We ran r2SCAN+rVV10 on a (001)-oriented Cu<sub>3</sub>Ni surface [Pmmn] (12.9 Å film) and found that its surface energy σ is 2.05 J m-2.
When Pb3S2Se [Immm] is calculated with PET-OMat-S (machine-learned potential), the incompressibility is 50 GPa.
We ran MEAM (force field) on a (10-11)-oriented Cu<sub>2</sub>Co<sub>3</sub> surface [R-3m] (6.4 Å film) and found that its surface energy σ is 1.78 J m-2.
We ran GLLB-SC on ordered Sn<sub>0.25</sub>Si<sub>0.75</sub>Se<sub>2</sub> [C2] (remark: doubtful) and found that its CBM effective mass is 0.46 m₀.